First-principles data

When the Cd_Sb defect (site 1 of 2) in GeSb2Te4 in #160 (1 of 8 replaced) is calculated with SevenNet-0 (machine-learned potential) (remark: doubtful: it includes the strain energy of another functional's geometry), the ΔE_sub is -0.37 eV.

When the F_O defect (site 8 of 9) in Al2O3 in #6 (1 of 18 replaced) is calculated with r²SCAN, the ΔE_sub is 2.95 eV.

When vanadium at the Ti position (site 3 of 3) in Ti3CrAl2C2 in #156 (1 of 12 replaced) is calculated with HSE, the ΔE_sub is 0.40 eV.

We ran r²SCAN+rVV10 on Pt substituting for Sn in chalcopyrite ZnSnAs2 in I-42d (1 in 8) (remark: doubtful) and found that its ΔE_sub is 1.20 eV.

We ran MACE-MPA-0 (machine-learned potential) on the Pb_Zr defect (15-fold site) in Zr3AlS in #63 (1 of 18 replaced) (remark: doubtful: it relaxed to a cell whose proportions differ from the given one's by over 8%) and found that its ΔE_sub is 2.29 eV.

We ran LDA on the As_S defect (site 7 of 7) in MgZn6S7 in #160 (1 of 21 replaced) (remark: doubtful: it includes the strain energy of another functional's geometry) and found that its ΔE_sub is 3.70 eV.

When the Sb_As defect in Y2ScAs2 in #127 (1 of 12 replaced) is calculated with GGA-PBEsol, the ΔE_sub is 0.87 eV.

When the Mg_Ti defect (site 1 of 2) in Ti2Si2MoC5 in #156 (1 of 8 replaced) is calculated with WC (remark: doubtful: it includes the strain energy of another functional's geometry), the ΔE_sub is 2.34 eV.

We ran PBEsol+D3(BJ) on the Br_Se defect in Ag3NO3Se in #161 (1 of 4 replaced) (remark: doubtful: it includes the strain energy of another functional's geometry) and found that its ΔE_sub is 3.68 eV.

When the Pb_In defect in InAl3PAs3 in #25 (1 of 4 replaced) is calculated with vdW-DF-C09 (remark: doubtful: it includes the strain energy of another functional's geometry), the ΔE_sub is 1.47 eV.

We ran PET-OMat-S (machine-learned potential) on Ge substituting for Fe in L12 Fe3Pt in Pm-3m (1 in 24) and found that its ΔE_sub is -0.32 eV.

We ran SCAN+rVV10 on the Cl_As defect in CdAs2 in #98 (1 of 16 replaced) (remark: doubtful: it includes the strain energy of another functional's geometry) and found that its ΔE_sub is 0.40 eV.